Calculated properties

DFT-HSE06 gives the (11-20) surface of LiSrZnF6 (space group P312) (7.7 Å film) (remark: doubtful: it includes the strain energy of another functional's geometry) a surface energy of 0.34 J/m2. SevenNet-0 (machine-learned potential) predicts that NbRu$_{3}$ (space group #139) has a volume of 15.0 Å³/atom. DFT (LDA) gives a neutral iridium monovacancy (V$_{\mathrm{Ir}}$) in ScIrCoB$_{2}$ (space group #119) (25-atom cell, from the pure elements) (remark: doubtful: it includes the strain energy of another functional's geometry) a formation energy of 3.83 eV. DFT-r2SCAN gives palladium replacing niobium (Pd$_{\mathrm{Nb}}$) in Sr$_{2}$AlNbO$_{6}$ (space group #225) (1 in 4) a largest spin moment on one atom of 0.122 μB. r2SCAN+rVV10 predicts that Mg substituting for Se (site 1 of 3) in ZrSe3 (space group P21/m) (1 in 24) has a lattice constant a of 5.293 Å, a lattice constant b of 3.756 Å, a lattice constant c of 9.592 Å, a mean distance from the doped site to its nearest neighbour of 2.534 Å and a change in volume per atom of -1.468 %. DFT-r2SCAN gives a Mg$_{3}$Ni$_{2}$In$_{2}$(0001) slab (space group #166) (13.9 Å film) a mean distance to the nearest neighbour of 2.664 Å, a distance between the film's outermost nuclei of 12.52 Å and a shortest distance between two atoms of 2.601 Å. AM05 gives yttrium replacing lanthanum (Y$_{\mathrm{La}}$) in LaPtBN (space group #129) (1 in 8) (remark: doubtful: it includes the strain energy of another functional's geometry) a substitution energy of -0.07 eV. DFT-r2SCAN predicts that Au$_{2}$Sb (space group #194) has a volume of 21.9 Å³/atom. HISS predicts that a FeRh$_{2}$Al$_{3}$(110) slab (space group #123) (8.3 Å film) has a computed band gap of 0.00 eV. PET-OMAD-S (machine-learned potential) gives a neutral Pb-on-Se antisite (site 2 of 4) in Pb6SnSe7 (space group C2/m) (42-atom cell, from the pure elements) a formation energy of 2.24 eV. DFT-PBEsol gives RhAsTe (space group P213) a bulk modulus of 137 GPa. PBEsol+DMFT predicts that germanium replacing oxygen (Ge$_{\mathrm{O}}$) in scheelite-type LuVO$_{4}$ (space group #88) (1 in 16) has a largest lasting moment of a d shell in the paramagnet of 1.948 μB and a largest instantaneous moment of a d shell of 2.205 μB.